Computed values

With DFT-HSE06, we obtain for Al1 Ga1 N5 Sb3 (R3m, no. 160) a calculated VBM–CBM gap of 0.00 eV. Calculations on LuGa3Al2P6 (P3m1) with DFT-PBEsol yield an average volume per atom of 21.5 Å^3/atom. With DFT-PBEsol, we obtain for F6 Mn1 Pt1 (R-3, no. 148) a highest spin magnetic moment among all atomic sites of 3.915 μ_B. With DFT-r2SCAN, we obtain for Ge1 In1 Te2 (R-3m, no. 166) (uniaxial strain ∥ [1-100]: +1%, transverse dimensions constant) a nearest-neighbor distance averaged over all atoms of 3.031 angstrom, a minimum distance from Te to its nearest neighbors of 3.007 angstrom and a longest Te–X distance (X = first-shell neighbor) of 3.123 angstrom.